Simulation summary

InHf4C2As (P-6m2)
functional: PET-MAD-S 1.6 (machine-learned potential)
enthalpy of formation: -1.00 eV/atom

C40 MoSi2
functional: vdW-DF3-opt1
enthalpy of formation: -0.46 eV/atom
expt.: MoSi2 (I4/mmm): formation enthalpy = -31.48 kcal/mol (298 K)

PdLaSi (P213)
functional: HSE06 hybrid DFT
enthalpy of formation: -1.06 eV/atom

Ga2BaB2O7 (R32)
functional: MACE-MPA-0+D3(BJ) (machine-learned potential)
enthalpy of formation: -2.50 eV/atom

Ti8FeCo3In4 (P1)
functional: DFT (PBEsol)
enthalpy of formation: -0.31 eV/atom

SnZrSe4 (P2/c)
functional: DFT-LDA
remark: doubtful: it includes the strain energy of another functional's geometry
enthalpy of formation: -0.77 eV/atom

RuWTi2 (P4/mmm)
functional: r²SCAN+SOC
enthalpy of formation: -0.38 eV/atom

PdRu4Si5 (P4/mmm)
functional: PET-OMat-S (machine-learned potential)
enthalpy of formation: -0.51 eV/atom

Bi2ZnCaBa (Cmc21)
functional: vdW-DF3-opt1
remark: doubtful: it includes the strain energy of another functional's geometry
enthalpy of formation: -0.77 eV/atom

Ga7CdMg (Imm2)
functional: SevenNet-l3i5 (machine-learned potential)
remark: doubtful: it relaxed to a cell whose proportions differ from the given one's by over 8%
enthalpy of formation: -0.01 eV/atom

Bi3ScS6 (P21/m)
functional: BLYP
remark: doubtful: it includes the strain energy of another functional's geometry
enthalpy of formation: -0.59 eV/atom

Hg5MgSeTe5 (Cm)
functional: DFT (PBEsol)
enthalpy of formation: -0.27 eV/atom